IrHg₂Na₂O₆ [C2/m]
functional: r2SCAN shifted to the HSE06 gap
refractive index at long wavelengths: 2.33
electronic permittivity: 5.44
refractive index at 589 nm: 3.25
birefringence at long wavelengths: 0.657
birefringence at 589 nm: 2.093
onset of direct absorption at 1 per μm: 2.08 eV